Relaxed structures from a DFT study of these cases:
- Au on Si's site with added H near the interface of Si4O5N2 on Si(001)
- Au on Si's site near the interface of Si4O5N2 on Si(001)

They can include metastable forms and reference structures, such as a clean host or a free molecule. Learned potentials proposed many of the starting structures, and made any amorphous part.

A periodic cell (AuH7N22O54Si153, charge +2), relaxed in r2SCAN:
237
Lattice="11.5491 0 0 0 11.5491 0 -0.5436 -0.5228 28.8671" pbc="T T T"
O 10.911 7.306 0.175
O 0.393 11.373 0.312
O 3.305 11.352 0.337
Si 10.298 11.435 0.49
Si 2.195 3.568 0.649
Si 9.292 3.86 0.565
O 5.142 6.038 0.597
Si 4.948 11.27 0.615
Si 4.569 7.551 0.651
Si 5.198 3.291 0.82
Si 9.463 7.463 1
Si 2.267 7.609 1.002
Si 1.844 11.372 1.12
Si 9.551 1.807 1.811
O 5.538 8.087 1.852
Si 5.465 5.249 2.034
Si 1.786 5.548 2.015
Si 9.543 9.599 1.955
Si 5.485 1.472 2.144
Si 1.829 1.85 2.242
Si 9.371 5.534 2.228
Si 5.526 9.68 2.288
Si 1.812 9.437 2.377
Si 7.58 1.74 3.262
Si 11.34 1.882 3.407
Si 7.383 5.625 3.41
Si 11.397 5.581 3.415
Si 7.611 9.676 3.383
Si 3.639 5.576 3.497
Si 11.328 9.483 3.504
Si 3.692 1.743 3.629
Si 3.679 9.589 3.737
Si 7.483 3.675 4.728
Si 7.485 7.634 4.693
Si 11.348 -0.075 4.78
Si 7.57 -0.044 4.815
Si 11.344 7.524 4.799
Si 3.683 3.71 4.912
Si 11.364 3.735 4.853
Si 3.686 7.532 4.865
Si 3.627 -0.08 5.053
Si 9.4 3.735 6.15
Si 9.395 7.558 6.12
Si 1.65 -0.086 6.248
Si 5.648 -0.098 6.215
Si 9.462 -0.076 6.187
Si 1.729 3.706 6.226
Si 5.632 3.695 6.205
Si 1.722 7.557 6.171
Si 5.629 7.578 6.17
Si 5.627 5.653 7.539
Si 9.393 5.667 7.531
Si 1.689 9.499 7.517
Si 5.598 9.504 7.535
Si 9.423 9.504 7.492
Si 1.702 1.813 7.605
Si 5.607 1.796 7.584
Si 9.436 1.833 7.553
Si 1.722 5.657 7.563
Si 3.63 9.523 8.847
Si 3.661 1.794 8.906
Si 7.525 1.809 8.926
Si 11.338 1.817 8.942
Si 11.332 5.645 8.906
Si 3.678 5.652 8.896
Si 7.506 5.666 8.943
Si 7.519 9.517 8.896
Si 11.338 9.508 8.884
Si 3.635 -0.133 10.246
Si 3.625 7.623 10.222
Si 11.323 7.607 10.237
Si 7.528 -0.119 10.278
Si 11.335 -0.129 10.273
Si 3.662 3.714 10.257
Si 7.501 3.726 10.273
Si 11.351 3.727 10.291
Si 7.496 7.625 10.282
Si 1.732 -0.134 11.637
Si 5.561 -0.059 11.596
Si 1.751 3.684 11.633
Si 9.416 3.661 11.617
Si 5.577 3.755 11.626
Si 1.706 7.548 11.604
Si 9.436 7.608 11.628
Si 5.521 7.709 11.61
Si 9.44 -0.148 11.675
Si 9.448 5.622 12.857
Si 5.506 5.76 12.874
Si 1.725 9.48 12.947
Si 1.717 1.772 13.042
Si 5.564 1.827 12.998
Si 9.423 1.766 13.043
Si 1.709 5.614 12.968
Si 5.628 9.665 13.03
Si 9.426 9.493 13.059
Si 7.487 5.794 14.07
Si -0.246 5.415 14.268
Si 3.645 5.745 14.316
Si -0.206 1.681 14.429
Si 7.471 1.731 14.378
Si 3.665 1.875 14.393
Si -0.142 9.386 14.412
Au 3.682 9.52 14.438
Si 7.522 9.64 14.544
Si 7.305 3.859 15.292
Si -0.147 7.329 15.552
Si 7.485 7.558 15.624
Si -0.174 -0.262 15.801
Si 3.801 0.022 15.804
Si 11.235 3.561 15.834
Si 3.563 3.855 15.757
Si 7.637 -0.005 16.06
Si 3.654 7.263 16.184
H 3.397 8.808 16.154
Si 9.037 3.845 16.77
Si 5.608 4.403 16.818
Si 9.457 7.072 16.806
Si 1.77 0.106 17.023
H 1.752 1.611 16.98
Si 5.799 6.741 17.035
Si 1.623 4.28 17.105
Si 1.55 6.738 17.065
Si 5.616 -0.055 17.345
N 9.28 5.411 17.43
Si 9.7 -0.067 17.492
O 8.286 2.737 17.79
O 5.345 10.08 18.185
O 1.279 7.785 18.299
O 6.015 3.909 18.359
N 9.764 7.611 18.433
O 10.25 1.099 18.531
N 5.66 1.307 18.467
O 9.469 10.206 18.462
Si 6.898 2.572 18.642
O 1.973 3.611 18.558
O 6.311 6.903 18.569
Si 9.706 5.984 18.975
Si 1.851 -0.099 19.392
Si 9.386 8.915 19.445
O 11.147 5.429 19.473
O 3.396 8.631 19.523
Si 4.421 9.897 19.545
N 3.565 -0.142 19.623
Si 1.792 8.335 19.732
Si 4.542 1.28 19.832
Si 10.863 1.29 20.049
N 1.045 1.431 19.962
Si 7.158 7.027 19.952
N 7.801 8.639 20.033
O 7.405 2.302 20.14
Si 1.922 2.984 20.06
N 1.187 9.958 20.085
N 8.501 5.891 20.156
N 3.484 2.483 20.594
O 1.376 7.06 20.73
O 7.549 -0.327 20.803
Si 0.45 5.665 20.849
O 10.378 8.995 20.777
O 5.408 9.66 20.797
O 10.581 -0.042 20.905
O 10.151 2.478 20.895
O 1.321 4.248 20.979
H 6.154 6.81 20.99
Si 7.01 9.72 21.083
Si -0.11 10.174 21.209
Si 7.055 1.157 21.264
N 5.373 1.127 21.377
Si 9.023 5.617 21.769
H 2.915 0.489 22.115
Si 3.885 1.587 22.109
N 10.756 5.839 22.053
O 8.623 4.127 22.245
Si 9.265 2.649 22.275
O 8.021 1.613 22.473
O 8.105 6.683 22.574
O 7.311 9.258 22.615
O 0.53 10.382 22.69
Si 7.23 7.804 23.336
O 5.642 7.418 23.379
O 10.208 2.439 23.558
O 3.943 2.048 23.667
Si 10.966 6.155 23.741
H 1.228 4.686 23.784
O 10.804 7.742 24.079
Si 1.011 10.894 24.186
N 0.869 5.461 24.328
O 3.226 8.098 24.345
O 2.522 -0.072 24.386
H 7.076 4.372 24.355
O 9.647 5.529 24.473
O 0.069 0.562 24.66
Si 4.704 7.515 24.695
Si 3.58 1.039 24.936
N 7.839 7.747 24.935
Si 10.496 1.677 24.951
N 0.877 9.486 25.139
N 7.107 4.954 25.181
Si 8.385 6.083 25.332
Si 10.904 8.758 25.349
O 4.921 0.28 25.432
O 4.593 6.034 25.387
O 9.789 9.922 25.429
O 9.208 0.935 25.596
Si 2.198 8.509 25.554
N 5.38 8.627 25.826
O 10.995 2.805 25.983
Si 1.353 5.559 25.982
Si 7.062 8.838 26.041
N 7.276 10.56 26.027
O 3.026 1.949 26.154
Si 5.729 5.153 26.173
O 1.813 7.086 26.233
Si 8.903 11.027 26.233
O 2.476 4.476 26.412
Si 5.943 -0.07 26.657
O 10.874 7.924 26.73
O 2.959 9.391 26.666
N 5.095 3.677 26.799
Si 3.403 3.291 27.017
N 0.008 5.268 27.028
N 8.868 6.156 26.959
Si 4.457 9.115 27.172
O 6.504 1.306 27.311
Si -0.396 3.629 27.353
O 6.286 6.041 27.428
Si 10.457 6.521 27.435
O 7.453 8.392 27.562
O 9.23 11.032 27.83
Si 6.083 2.761 27.922
Si 7.619 6.804 27.95
N 5.102 10.554 27.886
O 0.72 2.835 28.204
O 4.385 7.911 28.233
O 9.895 3.607 28.338
O 7.426 3.468 28.482
H 1.197 7.345 28.521
N 3.19 2.994 28.74

A periodic cell (AuH7N22O54Si153, charge +1, net moment 1 μB), relaxed in r2SCAN:
237
Lattice="11.5491 0 0 0 11.5491 0 -0.5436 -0.5228 28.8671" pbc="T T T"
O 10.905 7.305 0.175
O 3.292 11.335 0.312
O 0.384 11.358 0.291
Si 10.29 11.426 0.483
Si 2.189 3.558 0.642
Si 9.288 3.851 0.569
O 5.126 6.029 0.579
Si 4.554 7.542 0.642
Si 4.934 11.255 0.612
Si 5.197 3.284 0.822
Si 9.455 7.457 1.004
Si 2.253 7.603 0.999
Si 1.834 11.36 1.107
Si 9.543 1.794 1.799
O 5.527 8.074 1.839
Si 9.533 9.594 1.947
Si 5.453 5.245 2.022
Si 1.771 5.536 1.995
Si 5.471 1.457 2.128
Si 1.819 1.834 2.223
Si 9.355 5.526 2.223
Si 5.513 9.669 2.276
Si 1.801 9.434 2.369
Si 7.565 1.729 3.247
Si 11.331 1.87 3.397
Si 7.363 5.625 3.397
Si 11.384 5.572 3.405
Si 7.596 9.668 3.373
Si 3.623 5.571 3.481
Si 11.317 9.473 3.499
Si 3.679 1.733 3.617
Si 3.668 9.581 3.73
Si 7.465 3.667 4.702
Si 7.471 7.625 4.682
Si 7.558 -0.051 4.804
Si 11.337 -0.085 4.774
Si 11.351 3.721 4.837
Si 11.332 7.511 4.788
Si 3.67 3.702 4.891
Si 3.672 7.522 4.852
Si 3.618 -0.086 5.045
Si 9.375 3.727 6.123
Si 9.38 7.545 6.107
Si 1.64 -0.093 6.242
Si 5.637 -0.1 6.211
Si 9.446 -0.085 6.181
Si 1.717 3.701 6.209
Si 5.617 3.696 6.183
Si 1.708 7.547 6.163
Si 5.614 7.57 6.159
Si 9.414 1.835 7.536
Si 5.619 5.642 7.527
Si 9.382 5.646 7.513
Si 1.678 9.488 7.51
Si 5.589 9.493 7.524
Si 9.412 9.486 7.48
Si 1.69 1.81 7.59
Si 5.599 1.804 7.569
Si 1.714 5.643 7.552
Si 3.621 9.514 8.839
Si 3.652 1.801 8.888
Si 7.505 1.817 8.923
Si 11.316 1.835 8.916
Si 3.669 5.647 8.886
Si 7.499 5.646 8.929
Si 11.317 5.641 8.891
Si 7.505 9.491 8.885
Si 11.32 9.499 8.871
Si 3.623 -0.13 10.219
Si 7.498 -0.134 10.245
Si 11.309 -0.114 10.227
Si 3.618 7.609 10.215
Si 11.325 7.591 10.227
Si -0.194 3.73 10.29
Si 3.665 3.711 10.255
Si 7.504 3.726 10.291
Si 7.494 7.589 10.273
Si 1.693 -0.098 11.567
Si 5.538 -0.119 11.584
Si 9.404 -0.128 11.62
Si 1.757 3.709 11.639
Si 5.571 3.727 11.639
Si 9.432 3.69 11.634
Si 1.695 7.584 11.599
Si 5.515 7.649 11.605
Si 9.431 7.599 11.616
Si 9.495 5.645 12.906
Si 5.487 5.714 12.912
Si 1.79 9.549 12.888
Si 1.742 1.772 13.016
Si 5.581 1.762 12.976
Si 9.416 1.764 13.014
Si 1.754 5.647 12.976
Si 9.375 9.52 12.995
Si 5.586 9.577 12.999
Si 7.498 5.79 14.065
Si -0.162 5.504 14.327
Si -0.181 9.499 14.274
Si -0.202 1.727 14.372
Si 7.479 1.726 14.373
Si 3.695 1.776 14.373
Si 3.635 5.717 14.408
Au 3.643 9.405 14.456
Si 7.482 9.624 14.521
Si 7.335 3.856 15.294
Si -0.17 7.515 15.51
Si 7.496 7.549 15.623
Si 3.666 3.737 15.718
Si -0.21 -0.204 15.752
Si 3.803 -0.084 15.806
Si 11.242 3.586 15.803
Si 7.614 -0.017 16.049
Si 3.852 7.524 15.976
Si 9.062 3.868 16.771
Si 5.641 4.397 16.831
Si 9.474 7.118 16.805
Si 1.716 7.921 16.828
H 1.748 9.559 16.881
Si 1.766 -0.282 16.983
H 1.77 1.717 16.99
Si 1.741 3.269 16.99
Si 5.8 6.739 17.037
Si 5.595 -0.049 17.341
N 9.329 5.442 17.413
Si 9.682 -0.053 17.468
O 8.322 2.766 17.806
O 5.378 10.088 18.219
O 6.049 3.917 18.38
N 9.792 7.636 18.437
O 1.327 7.718 18.388
O 10.257 1.107 18.511
N 5.683 1.318 18.471
O 9.489 10.222 18.458
Si 6.928 2.576 18.645
O 1.976 3.646 18.566
O 6.326 6.906 18.57
Si 9.746 6.004 18.965
Si 1.864 -0.105 19.392
Si 9.396 8.934 19.443
O 11.173 5.445 19.482
N 3.578 -0.129 19.612
O 3.421 8.645 19.57
Si 4.448 9.911 19.564
Si 4.565 1.291 19.826
Si 1.827 8.33 19.805
N 1.063 1.432 19.918
Si 7.18 7.029 19.942
Si 10.875 1.298 20.021
N 7.812 8.646 20.03
O 7.439 2.293 20.141
Si 1.941 2.988 20.064
N 8.529 5.901 20.142
N 1.213 9.961 20.124
N 3.499 2.484 20.602
O 7.574 -0.33 20.817
O 1.394 7.068 20.798
O 10.38 9.015 20.783
O 5.422 9.68 20.828
O 10.6 -0.027 20.89
O 10.179 2.485 20.884
Si 0.468 5.665 20.856
O 1.341 4.246 20.984
H 6.182 6.809 20.988
Si 7.028 9.719 21.092
Si -0.106 10.187 21.219
Si 7.077 1.155 21.264
N 5.394 1.132 21.374
Si 9.039 5.615 21.756
H 2.941 0.474 22.109
Si 3.903 1.579 22.107
N 10.768 5.83 22.057
O 8.639 4.122 22.23
Si 9.288 2.648 22.264
O 8.044 1.613 22.473
O 8.116 6.672 22.568
O 7.331 9.247 22.62
O 0.511 10.402 22.706
Si 7.24 7.79 23.333
O 5.65 7.41 23.371
O 10.23 2.43 23.547
O 3.951 2.041 23.665
Si 10.97 6.145 23.744
H 1.228 4.674 23.788
O 10.809 7.732 24.079
Si 1.007 10.898 24.201
N 0.872 5.451 24.33
O 3.229 8.085 24.335
O 2.521 -0.072 24.381
H 7.085 4.355 24.355
O 9.65 5.519 24.473
O 0.075 0.567 24.692
Si 4.709 7.504 24.688
Si 3.582 1.034 24.936
N 7.843 7.734 24.933
Si 10.49 1.677 24.953
N 0.878 9.479 25.136
N 7.11 4.942 25.176
Si 8.388 6.071 25.334
Si 10.904 8.751 25.347
O 4.92 0.27 25.427
O 4.599 6.02 25.373
O 9.791 9.918 25.418
Si 2.202 8.501 25.544
O 9.196 0.926 25.574
N 5.381 8.614 25.818
O 10.96 2.814 25.985
Si 1.355 5.553 25.985
Si 7.062 8.826 26.036
N 7.272 10.549 26.017
O 3.025 1.948 26.146
Si 5.73 5.139 26.169
O 1.814 7.082 26.225
Si 8.898 11.02 26.224
O 2.481 4.472 26.408
O 2.965 9.389 26.646
Si 5.939 -0.083 26.657
O 10.871 7.919 26.727
N 5.096 3.666 26.793
Si 3.403 3.285 27.02
N 0.01 5.266 27.029
N 8.869 6.147 26.959
Si 4.457 9.103 27.166
O 6.498 1.295 27.305
Si -0.399 3.628 27.36
O 6.288 6.034 27.418
Si 10.456 6.516 27.439
O 7.453 8.382 27.556
O 9.225 11.028 27.817
Si 6.083 2.751 27.923
N 5.101 10.539 27.88
Si 7.619 6.795 27.951
O 0.729 2.823 28.18
O 4.371 7.892 28.215
O 9.908 3.614 28.361
O 7.438 3.453 28.457
H 1.19 7.343 28.515
N 3.19 2.984 28.734

A periodic cell (AuH7N22O54Si153, charge -2), relaxed in r2SCAN:
237
Lattice="11.5491 0 0 0 11.5491 0 -0.5436 -0.5228 28.8671" pbc="T T T"
O 10.921 7.289 0.159
O 0.402 11.344 0.292
O 3.307 11.314 0.312
Si 10.307 11.413 0.5
Si 9.309 3.836 0.567
O 5.146 6.018 0.582
Si 4.573 7.531 0.646
Si 4.949 11.245 0.625
Si 2.204 3.555 0.659
Si 5.204 3.277 0.831
Si 9.478 7.444 1.005
Si 2.275 7.585 1.015
Si 1.851 11.345 1.117
Si 9.566 1.782 1.81
O 5.564 8.069 1.821
Si 5.474 5.235 2.033
Si 1.796 5.521 2.022
Si 9.555 9.576 1.962
Si 5.486 1.447 2.131
Si 1.842 1.82 2.23
Si 9.382 5.51 2.225
Si 5.536 9.656 2.286
Si 1.82 9.42 2.379
Si 7.583 1.711 3.259
Si 11.357 1.85 3.412
Si 7.389 5.601 3.409
Si 11.405 5.552 3.429
Si 7.616 9.646 3.391
Si 3.653 5.553 3.505
Si 11.341 9.45 3.517
Si 3.699 1.714 3.633
Si 3.691 9.557 3.74
Si 7.485 3.642 4.721
Si 7.495 7.601 4.705
Si 7.58 -0.073 4.82
Si 11.354 7.492 4.816
Si 11.362 11.441 4.79
Si 3.696 3.677 4.915
Si 11.375 3.695 4.859
Si 3.698 7.504 4.878
Si 3.641 11.438 5.056
Si 9.397 3.693 6.143
Si 9.403 7.524 6.137
Si 9.472 -0.112 6.197
Si 1.743 3.674 6.239
Si 5.641 3.664 6.216
Si 1.734 7.526 6.192
Si 5.639 7.548 6.19
Si 5.657 11.418 6.229
Si 1.667 11.426 6.262
Si 9.404 5.611 7.527
Si 1.708 9.464 7.546
Si 9.436 9.47 7.514
Si 1.719 1.776 7.619
Si 5.62 1.762 7.599
Si 9.437 1.799 7.56
Si 1.741 5.618 7.583
Si 5.644 5.616 7.558
Si 5.613 9.472 7.562
Si 3.676 1.744 8.932
Si 11.342 1.785 8.944
Si 3.695 5.631 8.926
Si 11.334 5.613 8.909
Si 3.647 9.487 8.888
Si 7.533 9.479 8.923
Si 11.348 9.474 8.906
Si 7.531 1.751 8.951
Si 7.531 5.626 8.953
Si 3.654 -0.171 10.301
Si 7.504 -0.167 10.333
Si -0.194 -0.149 10.287
Si -0.172 3.691 10.298
Si 3.686 3.673 10.271
Si 7.52 3.678 10.282
Si -0.193 7.556 10.254
Si 3.659 7.586 10.276
Si 7.512 7.571 10.297
Si 9.44 3.637 11.624
Si 5.601 3.689 11.644
Si 1.712 7.566 11.632
Si 9.455 7.6 11.632
Si 1.725 -0.184 11.659
Si 5.557 -0.196 11.696
Si 9.45 -0.179 11.678
Si 1.773 3.657 11.654
Si 5.579 7.693 11.65
Si 9.481 5.607 12.854
Si 5.53 5.704 12.863
Si 9.452 1.738 13.049
Si 5.56 1.752 13.019
Si 1.77 5.601 12.969
Si 1.81 9.461 13.012
Si 1.764 1.735 13.06
Si 9.428 9.481 13.097
Si 5.506 9.529 13.2
Si 7.515 5.761 14.061
Si -0.203 5.435 14.255
Si 3.702 5.683 14.348
Si -0.129 9.409 14.332
Si -0.174 1.688 14.436
Si 7.492 1.704 14.374
Si 3.688 1.845 14.461
Si 7.516 9.615 14.492
Au 3.602 9.471 14.639
Si 7.348 3.828 15.296
Si -0.07 7.368 15.523
Si 7.535 7.546 15.604
Si 3.618 3.816 15.743
H 2.382 9.367 15.691
Si -0.132 -0.267 15.799
Si 3.78 0 15.842
Si -0.245 3.593 15.831
Si 3.785 7.434 15.915
Si 7.626 -0.031 16.054
Si 9.093 3.849 16.754
Si 5.646 4.413 16.808
Si 9.523 7.085 16.751
Si 1.743 6.83 16.936
Si 1.782 0.286 17.015
Si 5.794 6.75 16.963
H 1.533 1.759 17.119
Si 1.709 4.359 17.076
Si 5.579 0.009 17.313
N 9.318 5.427 17.407
Si 9.714 -0.046 17.451
O 8.344 2.777 17.832
O 1.391 7.804 18.24
O 5.385 10.148 18.225
O 6.064 3.949 18.375
N 9.795 7.633 18.409
O 10.275 1.105 18.534
N 5.712 1.345 18.506
O 6.307 6.944 18.528
O 9.499 10.241 18.467
Si 6.938 2.61 18.65
O 2.005 3.708 18.577
Si 9.726 6.008 18.934
Si 1.869 -0.038 19.339
Si 9.412 8.936 19.409
O 11.15 5.439 19.472
Si 4.448 9.951 19.549
O 3.435 8.676 19.574
N 3.579 -0.095 19.656
Si 1.828 8.373 19.674
Si 4.573 1.32 19.823
Si 7.165 7.059 19.884
Si 10.892 1.318 20.032
N 1.067 1.493 19.988
Si 1.944 3.039 20.048
N 7.826 8.665 20.016
N 1.203 9.993 20.038
N 8.515 5.924 20.127
O 7.434 2.349 20.169
N 3.507 2.53 20.605
O 1.375 7.111 20.698
O 7.579 -0.298 20.832
Si 0.471 5.707 20.817
O 10.391 9.023 20.764
O 5.431 9.701 20.819
O 10.624 -0.004 20.924
O 10.164 2.497 20.896
O 1.35 4.303 20.999
H 6.192 6.842 20.958
Si 7.035 9.743 21.062
Si -0.079 10.193 21.162
Si 7.067 1.188 21.262
N 5.389 1.16 21.395
Si 9.038 5.639 21.723
N 10.769 5.866 22.036
H 2.914 0.528 22.121
Si 3.892 1.617 22.093
O 8.65 4.154 22.239
Si 9.274 2.666 22.259
O 8.026 1.642 22.49
O 8.126 6.674 22.582
O 7.333 9.261 22.604
O 0.562 10.362 22.666
Si 7.248 7.808 23.31
O 5.658 7.415 23.371
O 10.206 2.451 23.56
O 3.948 2.06 23.672
H 1.319 4.784 23.709
Si 10.972 6.157 23.716
O 10.803 7.743 24.071
Si 1.022 10.883 24.151
H 7.088 4.384 24.331
N 0.874 5.462 24.314
O 3.239 8.08 24.337
O 2.527 -0.074 24.386
O 9.672 5.529 24.482
O 0.067 0.544 24.63
Si 4.722 7.506 24.686
Si 3.589 1.04 24.923
Si 10.504 1.667 24.933
N 7.845 7.747 24.921
N 0.89 9.478 25.123
N 7.124 4.947 25.17
Si 8.398 6.086 25.317
Si 10.916 8.752 25.339
O 4.925 0.271 25.426
O 4.613 6.022 25.374
O 9.8 9.914 25.433
Si 2.207 8.497 25.541
O 9.221 0.923 25.593
N 5.388 8.617 25.819
O 11.017 2.777 25.98
Si 1.361 5.547 25.966
Si 7.07 8.829 26.032
N 7.282 10.553 26.022
O 3.039 1.942 26.152
Si 5.746 5.139 26.167
O 1.828 7.074 26.224
Si 8.911 11.019 26.238
O 2.49 4.467 26.396
O 2.97 9.382 26.646
Si 5.941 -0.084 26.657
O 10.893 7.912 26.718
N 5.107 3.668 26.794
N 8.877 6.157 26.945
Si 3.412 3.284 27.021
N 0.014 5.254 27.006
Si 4.462 9.098 27.17
O 6.5 1.294 27.305
Si -0.384 3.613 27.347
O 6.304 6.03 27.417
Si 10.467 6.509 27.424
O 7.46 8.381 27.551
O 9.234 11.015 27.83
Si 6.087 2.749 27.933
N 5.109 10.533 27.881
Si 7.635 6.795 27.951
O 0.735 2.831 28.199
O 4.374 7.878 28.207
O 9.898 3.593 28.316
O 7.444 3.444 28.47
H 1.214 7.306 28.527
N 3.199 2.986 28.733

A periodic cell (AuH7N22O54Si153, charge -2), relaxed in r2SCAN:
237
Lattice="11.5491 0 0 0 11.5491 0 -0.5436 -0.5228 28.8671" pbc="T T T"
O 10.912 7.303 0.164
O 3.3 11.329 0.305
O 0.396 11.358 0.287
Si 10.3 11.423 0.496
Si 2.199 3.563 0.648
Si 9.3 3.847 0.575
O 5.135 6.031 0.58
Si 4.566 7.544 0.644
Si 4.943 11.257 0.618
Si 5.202 3.288 0.828
Si 9.467 7.458 1.008
Si 2.268 7.605 1.01
Si 1.846 11.361 1.112
Si 9.558 1.793 1.809
O 5.555 8.083 1.821
Si 5.465 5.249 2.03
Si 1.79 5.537 2.007
Si 9.549 9.592 1.962
Si 5.481 1.459 2.13
Si 1.836 1.835 2.224
Si 9.371 5.525 2.228
Si 5.529 9.672 2.281
Si 1.815 9.438 2.377
Si 7.576 1.73 3.258
Si 11.353 1.87 3.406
Si 7.378 5.622 3.408
Si 11.404 5.574 3.416
Si 7.608 9.667 3.389
Si 3.643 5.571 3.498
Si 11.336 9.471 3.515
Si 3.692 1.733 3.628
Si 3.686 9.578 3.739
Si 7.48 3.666 4.72
Si 7.487 7.623 4.702
Si 7.574 -0.05 4.819
Si 11.359 -0.084 4.786
Si 11.379 3.721 4.845
Si 11.351 7.511 4.809
Si 3.691 3.699 4.909
Si 3.691 7.523 4.873
Si 3.636 -0.089 5.053
Si 9.405 3.729 6.123
Si 9.398 7.549 6.129
Si 5.65 -0.104 6.229
Si 9.469 -0.081 6.191
Si 1.74 3.701 6.235
Si 5.633 3.69 6.213
Si 1.728 7.548 6.189
Si 5.632 7.57 6.188
Si 1.662 -0.098 6.261
Si 9.446 1.845 7.538
Si 9.403 5.637 7.519
Si 1.702 9.489 7.542
Si 9.433 9.497 7.5
Si 1.717 1.804 7.617
Si 5.617 1.792 7.599
Si 1.738 5.643 7.584
Si 5.636 5.64 7.558
Si 5.607 9.498 7.556
Si 3.671 1.774 8.936
Si 7.546 1.805 8.925
Si 11.339 1.821 8.938
Si 7.53 5.645 8.944
Si 11.33 5.646 8.909
Si 3.689 5.667 8.934
Si 3.642 9.514 8.884
Si 7.535 9.509 8.907
Si 11.339 9.501 8.898
Si 3.651 -0.148 10.299
Si 7.531 -0.112 10.283
Si 11.348 -0.119 10.272
Si -0.184 3.726 10.298
Si 3.677 3.706 10.275
Si 7.51 3.709 10.294
Si -0.194 7.59 10.257
Si 3.652 7.627 10.288
Si 7.511 7.593 10.271
Si 1.709 -0.164 11.648
Si 5.601 -0.139 11.626
Si 9.434 3.656 11.637
Si 9.443 7.609 11.617
Si 5.593 7.741 11.631
Si 9.446 -0.161 11.667
Si 1.762 3.715 11.653
Si 5.583 3.738 11.663
Si 1.703 7.625 11.652
Si 9.476 5.629 12.865
Si 5.518 5.771 12.873
Si 1.72 1.765 13.016
Si 5.565 1.763 12.999
Si 1.768 5.659 12.98
Si 9.444 1.743 13.055
Si 1.76 9.523 13.059
Si 9.42 9.485 13.071
Si 5.612 9.62 13.111
Si 7.506 5.781 14.069
Si -0.204 5.465 14.267
Si -0.187 9.411 14.328
Si -0.175 1.704 14.442
Si 7.478 1.716 14.377
Si 3.646 1.897 14.373
Si 3.69 5.832 14.367
Au 3.686 9.262 14.401
Si 7.539 9.609 14.467
Si 7.335 3.841 15.297
Si -0.092 7.391 15.553
Si 7.494 7.554 15.62
Si 3.603 3.89 15.66
Si -0.221 -0.269 15.774
Si -0.263 3.6 15.828
Si 7.604 -0.055 16.024
Si 3.734 7.568 16.038
Si 3.595 0.594 16.309
Si 9.077 3.852 16.76
Si 5.619 4.402 16.794
Si 9.491 7.088 16.762
Si 1.699 4.346 17.04
Si 5.747 6.746 16.989
Si 1.711 6.821 16.982
H 1.99 9.555 17.017
Si 1.712 11.009 17.025
Si 5.605 -0.055 17.342
H 3.377 1.739 17.279
N 9.308 5.425 17.415
Si 9.66 -0.062 17.452
O 8.335 2.783 17.843
O 5.362 10.067 18.195
O 6.005 3.874 18.35
O 1.32 7.646 18.369
N 9.781 7.623 18.422
O 10.227 1.093 18.52
N 5.786 1.25 18.546
O 1.989 3.65 18.521
O 6.312 6.891 18.543
O 9.476 10.224 18.47
Si 6.936 2.58 18.659
Si 9.725 5.998 18.944
Si 1.839 -0.119 19.333
Si 9.392 8.922 19.421
O 11.147 5.429 19.484
Si 4.426 9.892 19.532
N 3.565 -0.145 19.611
O 3.418 8.614 19.574
Si 1.815 8.299 19.747
Si 4.57 1.264 19.805
N 1.059 1.439 19.903
Si 7.162 7.031 19.898
Si 10.879 1.289 20.004
Si 1.94 2.988 19.995
N 7.805 8.644 20.017
N 8.516 5.903 20.14
N 1.21 9.924 20.117
O 7.419 2.361 20.192
N 3.499 2.482 20.565
O 7.564 -0.318 20.824
Si 0.468 5.655 20.837
O 1.389 7.052 20.801
O 10.359 9.006 20.784
O 5.413 9.677 20.803
O 10.623 -0.031 20.896
O 10.171 2.466 20.888
O 1.339 4.237 20.963
H 6.19 6.816 20.974
Si 7.016 9.725 21.059
Si -0.101 10.164 21.192
Si 7.054 1.17 21.259
N 5.373 1.121 21.389
Si 9.033 5.608 21.735
H 2.892 0.504 22.1
Si 3.876 1.591 22.071
N 10.764 5.82 22.052
O 8.644 4.121 22.243
Si 9.273 2.635 22.251
O 8.026 1.609 22.484
O 8.122 6.65 22.592
O 7.316 9.242 22.599
O 0.503 10.379 22.704
Si 7.24 7.79 23.31
O 5.65 7.4 23.373
O 10.212 2.42 23.548
O 3.927 2.048 23.646
H 1.312 4.764 23.733
Si 10.969 6.142 23.726
O 10.802 7.732 24.069
Si 1.006 10.888 24.177
H 7.083 4.381 24.337
N 0.873 5.456 24.326
O 3.231 8.078 24.338
O 2.52 -0.08 24.383
O 9.668 5.52 24.494
O 0.077 0.556 24.687
Si 4.714 7.503 24.686
Si 3.581 1.04 24.913
Si 10.493 1.67 24.943
N 7.84 7.742 24.921
N 0.881 9.474 25.133
N 7.117 4.947 25.174
Si 8.393 6.082 25.323
Si 10.907 8.747 25.336
O 4.921 0.278 25.416
O 4.605 6.021 25.38
O 9.792 9.912 25.424
Si 2.202 8.497 25.544
O 9.207 0.922 25.59
N 5.382 8.619 25.813
O 10.975 2.801 25.982
Si 1.357 5.55 25.977
Si 7.063 8.829 26.026
N 7.275 10.553 26.015
O 3.035 1.949 26.138
Si 5.74 5.141 26.171
O 1.824 7.077 26.232
Si 8.903 11.016 26.233
O 2.486 4.471 26.402
Si 5.936 -0.079 26.648
O 2.967 9.388 26.644
O 10.88 7.913 26.717
N 5.104 3.668 26.792
Si 3.409 3.284 27.017
N 0.011 5.261 27.017
N 8.87 6.156 26.952
Si 4.459 9.105 27.166
O 6.496 1.297 27.299
Si -0.393 3.622 27.354
O 6.297 6.033 27.419
Si 10.459 6.513 27.43
O 7.453 8.384 27.547
O 9.228 11.014 27.825
Si 6.086 2.752 27.93
N 5.103 10.541 27.874
Si 7.627 6.801 27.953
O 0.736 2.83 28.183
O 4.375 7.886 28.204
O 9.906 3.611 28.345
O 7.447 3.446 28.458
H 1.205 7.335 28.524
N 3.197 2.987 28.728
